Computed values

1. NbCl2Br2 [Cm], under 6 GPa pressure: optB88-vdW calculated band gap 0.69 eV
2. ZnSiO3 [Ibam], +1.5% [100] uniaxial strain: r2SCAN meta-GGA calculated band gap 4.04 eV
3. hexagonal Na3Sb, +0.8% isotropic strain within the (0001) plane: WC calculated band gap 0.42 eV [experiment: unstrained Na3Sb (α, P63/mmc): band gap = 1.1 eV]
4. InGa3Se4 [P3m1]: PBE+D3(BJ) calculated band gap 0.54 eV